CuAu-I ordered InGaAs2, interstitial Ge (Ge(i)) diffusion, an ordered alloy, path: the lowest for long-range travel within one plane, charge +2; DFT-r2SCAN (remark: a rival form or path lies close; not checked against measurements); migration barrier at a hydrostatic volumetric strain of -1.5% 1.043 eV; migration barrier at a hydrostatic volumetric strain of +1.5% 1.007 eV; diffusion barrier at +2% equibiaxial strain in the (001) plane 0.910 eV; Em under uniaxial stress along [100] (tetragonal axes) at -1% strain, most favourable orientation 0.985 eV; Em under uniaxial stress along [100] (tetragonal axes) at +1% strain, most favourable orientation 0.935 eV
wet-etch step in which aqueous F⁻ with NH4⁺ cleaves the Si-Si bond of Si(SiH3)2(OH)-SiH3 (cluster model of Si), 3 extra explicit H2O, [preassociated etchant] = 1 M, associative mechanism; r²SCAN-D4/SMD//B3LYP-D4 (remark: this method missed its lab check); ΔG‡ at 25 °C (maximum rise in G from the reactants or any prior minimum) 69.9 kJ/mol; log10 of the per-bond transition state theory rate in s⁻¹ at 25 °C with 1 M preformed etchant complex 0.5
gas-phase reaction NiPr⁻ → (CH3)2CN⁻ + H, parent molecule: isopropylnitrene; ωB97M-V//ωB97X-D3(BJ) (remark: not checked against measurements); energy change on dissociation at 0 K 0.94 eV
a-TiO2 with an OH site density of 4.1 sites/nm², MoOF4 adsorbed, surface cell area 1.46 nm², p = 10 Pa; transition-state theory on optB88-vdW//r²SCAN+rVV10 (remark: not checked against measurements; one patch of a glass that a learned potential made); log10(equilibrium coverage) of the molecularly adsorbed species at 250 °C, as a fraction of sites and with reactions neglected -2.6
w-ZnO:Ca with Ca at 25% of cation sites, (0001) epitaxial film, 0% biaxial strain, alloy modeled by one Zn36Ca12O48 SQS; DFT (LDA) (remark: not checked against measurements); electromechanical coupling coefficient k_t² 20.2 %
Ni at the coincidence interface of Rh(111) with O-terminated α-quartz SiO2(0001), one solute atom per 0.81 nm², matched at 13:4 surface cells, rotated by 13.9°, SiO2 strained by -1.5% and -1.5%; RPBE (remark: the same calculation in r2SCAN missed its lab check; an idealized interface, with no sites tried inside the SiO2; the fracture surfaces are metastable; the bare oxygen-rich face may have a lower form); Rice-Wang ΔW_sep per solute, solute retained on the cleaved Rh surface (< 0 embrittling) -0.32 eV
alpha-cristobalite SiO2 (101) surface carrying 4.9 × 10¹⁴ single silanols/cm², loss peak (mostly the O-H stretch of OH bonded to Si) in the infrared difference spectrum (after less before, reacting groups only, field normal to the surface, 20 cm-1 line width) of the step O-H* + Si(nPr)(OMe)3 → O-Si(nPr)(OMe)2* + MeOH, cell area 1.6 nm²; r²SCAN+rVV10 (remark: not checked against measurements; the product may have lower forms); loss of infrared intensity per cell, expressed as that of a single line of equal height 11 km/mol
InGaZnO4 quenched into the amorphous state at 270 K ps⁻¹, Zn atom (bonded to 4 O; 3.07 Å from the defect) at interstitial H (charge +1; as a hydroxyl; nearest metals Zn at 2.3 Å, In at 2.5 Å, Zn at 2.8 Å, In at 2.9 Å and Zn at 3.1 Å); DFT-r2SCAN (remark: such values missed their lab check; a learned potential made the glass); ⁶⁷Zn NQCC (C_Q) -20.6 MHz; asymmetry parameter η of the electric field gradient tensor 0.60
w-Al0.67Sc0.33N:Lu with Lu at 12.5% of cation sites, 0 GPa, Al26Sc16Lu6N48 quasirandom supercell, single configuration; r²SCAN+rVV10; c-axis longitudinal speed of sound under open-circuit conditions 7.31 km/s
MoS2⁻ + S dissociation channel of electron attachment to an isolated MoS3 molecule; PBE0-D3(BJ)//ωB97X-D3(BJ) (remark: not checked against measurements); thermochemical threshold Eth(0 K) 1.52 eV
gas-phase electron-impact dissociative ionization Rh(CO)(NH3) + e⁻ → NH3⁺ + Rh(CO) + 2e⁻; r²SCAN-D4//ωB97X-D3(BJ) (remark: not checked against measurements); thermochemical threshold Eth(0 K) 11.36 eV
zinc-blende GeSi, B(i) center, ordered model, q = +1, n_def = 1×10²⁰ cm⁻³, without phonon-carrier scattering; PBEsol (partly with r²SCAN force constants) + T-matrix and Boltzmann transport (remark: the same calculation in r2SCAN missed its lab check on dopants that give free carriers; from a small supercell, whose images affect the defect strongly; the real, disordered material conducts heat much less well); mean phonon scattering rate at 0.5 THz due solely to defect-induced IFC changes 0.0023 ns⁻¹; mean phonon scattering rate at 1 THz due solely to defect-induced IFC changes 0.055 ns⁻¹; mean phonon scattering rate at 1.5 THz due solely to defect-induced IFC changes 0.46 ns⁻¹; mean phonon scattering rate at 2 THz due solely to defect-induced IFC changes 4.6 ns⁻¹; mean phonon scattering rate at 3 THz due solely to defect-induced IFC changes 62 ns⁻¹; mean phonon scattering rate at 4 THz due solely to defect-induced IFC changes 87 ns⁻¹
one HF molecule on free-standing monolayer h-BN with a ten-atom hole (two fused rings) whose 8 rim atoms each carry one H, the relaxed defect's two sides differ, and one is called the upper; HSE06-D3(BJ) on r²SCAN+rVV10 geometries (remark: r2SCAN+rVV10 missed its lab check on the few such cases measured; partly strain, at r2SCAN+rVV10's lattice constant); barrier to pass through the sheet from its physisorption well on the upper side 0.053 eV
reaction RuCl2(CO)2(g) + e⁻ → RuCl2(CO)⁻(g) + CO(g); B2GP-PLYP-D3(BJ)//ωB97X-D3(BJ) (remark: not checked against measurements); thermochemical threshold Eth(0 K) -1.54 eV
gas-phase ion-pair formation e⁻ + GeCl2(py) → GeCl2⁻ + pyridine⁺ + e⁻, py: pyridine; PBE0-D3(BJ)//ωB97X-D3(BJ) (remark: not checked against measurements); thermochemical threshold Eth(0 K) 8.47 eV
amorphous multicomponent oxide with In, Ga and Zn cations in a mole ratio of 4:2:3, Zn atom (bonded to 4 O; 3.59 Å from the defect) at an O vacancy holding one H (charge +1; as H on metal; the missing O was bonded to 3 In and 1 Zn; nearest metals In at 1.9 Å, Zn at 2.0 Å, In at 2.5 Å, In at 3.1 Å and Zn at 3.5 Å); LAK on r²SCAN geometries (remark: such values missed their lab check; a learned potential made the glass); ⁶⁷Zn NQCC (C_Q) -15.3 MHz
AlN(10-10), with one NH2 on each top Al and one H on each top N, band of the Mo-N stretch of NH bonded to Al and Mo (mixed with the Al-N stretch of NH bonded to Al and Mo; bend of NH bonded to Al and Mo; one mode per cell) at the reacting site after the step N-H* + MoO2Cl2 → N-MoO2Cl* + HCl, 0.9 nm² cell; r²SCAN+rVV10 (remark: the product may have lower forms); vibrational frequency in the harmonic approximation 811 cm-1
amorphous gallium zinc oxide with an atomic Ga:Zn ratio of 2:1, Ga atom (bonded to 4 O; 3.97 Å from the defect) at an O vacancy holding two H (charge 0; as two H on metals; the missing O was bonded to 3 Ga; nearest metals Ga at 1.9 Å, Ga at 2.0 Å, Ga at 2.4 Å, Ga at 3.3 Å and Ga at 3.4 Å); DFT-r2SCAN (remark: such values missed their lab check; a learned potential made the glass); nuclear quadrupole coupling constant C_Q of ⁷¹Ga -24.4 MHz; asymmetry parameter η of the electric field gradient tensor 0.82
gas-phase reaction Ta(NtBu)Et3 → Ta(NtBu)HEt2 + C2H4; CCSD(T)//PBE0-D3(BJ) (remark: not checked against measurements; the saddle lies below the separated products); ΔH^‡(298 K), single step 113.8 kJ/mol
TiSb2 [I4/mcm], r2SCAN structure; DFT-HSE06; ballistic-limit conductance per cross-sectional area, current crossing the (001) plane 0.116 ×10¹⁵ S/m²; ballistic-limit conductance per cross-sectional area, current crossing the (100) plane 0.0962 ×10¹⁵ S/m²; ballistic-limit conductance per cross-sectional area, current crossing the (110) plane 0.0951 ×10¹⁵ S/m²; ballistic-limit conductance per cross-sectional area, current crossing the (101) plane 0.112 ×10¹⁵ S/m²; ballistic-limit conductance per cross-sectional area, current crossing the (111) plane 0.111 ×10¹⁵ S/m²
HF-covered Ge(100), 3.1 molecules/nm² adsorbed on the clean p(2×2) buckled-dimer reconstruction, removal of one surface atom as GeF2(g), 1.28 nm² surface cell; r²SCAN+rVV10 (remark: not checked against measurements; an upper bound); energy of removal at the most favourable site found, using surface ligands where any are needed 3.48 eV
baddeleyite (ZrO2), Ta(i) center, each chemical potential set to the energy per atom of the pure element; DFT-HSE06 (remark: a lower state may be missing; an unsure finite-size correction; a hybrid suits this metal reservoir poorly; not checked against measurements); formation energy E_f of the defect with charge +5 for a Fermi level at the top of the valence band -11.88 eV
Al-doped antipolar o-Hf0.5Zr0.5O2 (Pbca), Al on 6.25% of cation sites, 1.56% compensating and 3.12% uncompensated V_O as fractions of O sites, 0 GPa, Hf15Zr15Al2O61 quasirandom supercell, single configuration; DFT-PBEsol (remark: not checked against measurements); shortest edge length of the pseudo-cubic unit cell 4.993 Å; second-longest pseudocubic lattice parameter 5.033 Å; largest of the three pseudocubic cell lengths 5.190 Å
amorphous Si3N4 film surface with NH2 and NH site densities of 4.3 and 4.3 nm⁻², respectively, reaction RuO4 → RuO4* (in which the surface's Si-N bond parts) at a full inhibitor layer of pivalic acid (bound by tBuCOOH + NH2* → C5H9O2* + NH3; 3.4 per nm²), less one molecule per cell,, 1.16 nm² supercell; HSE06-D3(BJ)//r²SCAN+rVV10 (remark: not checked against measurements; from a constrained structure, not a true saddle; its edge-sharing tetrahedra may be unusually reactive; one patch of a glass that a learned potential made; the slab has a lower form); transition-state energy relative to the separated reactants 5.54 eV; activation energy from the adsorbed state 6.23 eV; shift of the transition-state energy by the inhibitor, inhibited less uninhibited surface, each at its best site 4.99 eV